DFT results

GaAlAs2 (P-4m2) with Se on 3.12% of the As sites (6.8×10²⁰ cm⁻³), ordered alloy, periodic array of neutral dopants, at the undoped r2SCAN lattice, no spin-orbit coupling | LAK on r2SCAN geometries (remark: not checked against measurements) | E_F relative to the CB edge (undoped host, rigid bands, equal number of added electrons): 0.391 eV | N(E_F) of the undoped host with rigid bands filled to the same electron concentration: 5.3e+21 per eV per cm³
AlP (F-43m) with Si replacing 3.12% of the Al atoms (7.6×10²⁰ cm⁻³), periodic array of neutral dopants, at the undoped r2SCAN lattice, no spin-orbit coupling | LAK on r2SCAN geometries (remark: not checked against measurements) | E_F relative to the CB edge (undoped host, equal number of excess electrons, jellium countercharge): 0.324 eV
MgZnO2 in space group Pmc2₁ doped to 1.3×10²¹ cm⁻³ with Hf on the Mg sublattice (6.25% of sites), ordered alloy, periodic array of neutral dopants, at the undoped r2SCAN lattice, no spin-orbit coupling | LAK on r2SCAN geometries (remark: not checked against measurements) | Fermi energy measured from the bottom of the conduction band: 1.509 eV
InAlP2 (P-4m2) with Se on 3.12% of the P sites (6.8×10²⁰ cm⁻³), ordered alloy, periodic array of neutral dopants, at the undoped r2SCAN lattice, no spin-orbit coupling | HSE06 on r2SCAN geometries (remark: not checked against measurements) | E_F relative to the CB edge (undoped host, rigid bands, equal number of added electrons): 0.297 eV | N(E_F) of the undoped host with rigid bands filled to the same electron concentration: 4.6e+21 per eV per cm³
Zn2SnO4 (P4122) with 12.5% of the Zn sites occupied by Ga (3.1×10²¹ cm⁻³), periodic array of neutral dopants, site beside 6 O, at the undoped r2SCAN lattice, site symmetry 2, no spin-orbit coupling | LAK on r2SCAN geometries (remark: not checked against measurements; another form is close in energy, and other methods may prefer it) | Fermi energy measured from the bottom of the conduction band: 1.909 eV
rhombohedral (R3m) InGaZnO4 in which 4% of the Zn is replaced by Hf ([Hf] = 4.9×10²⁰ cm⁻³), crystal with Ga and Zn in separate layers, periodic array of neutral dopants, at the undoped r2SCAN lattice, no spin-orbit coupling | r2SCAN (remark: not checked against measurements) | E_F relative to the CB edge (undoped host, equal number of excess electrons, jellium countercharge): 1.140 eV
Sb-substituted Zn2SnO4 (P4122) (3.12% Zn-site substitution, [Sb] = 7.7×10²⁰ cm⁻³), periodic array of neutral dopants, site beside 4 O, at the undoped r2SCAN lattice, site symmetry 2, no spin-orbit coupling | TASK on r2SCAN geometries (remark: not checked against measurements) | E_F relative to the CB edge (undoped host, equal number of excess electrons, jellium countercharge): 0.893 eV
ZnO (space group P63mc) with 1.39% Lu occupancy of the Zn sites (5.9×10²⁰ Lu atoms per cm³), periodic array of neutral dopants, at the undoped r2SCAN lattice, no spin-orbit coupling | r2SCAN (remark: not checked against measurements) | E_F relative to the CB edge (undoped host, rigid bands, equal number of added electrons): 0.869 eV | N(E_F) of the undoped host with rigid bands filled to the same electron concentration: 1.4e+21 per eV per cm³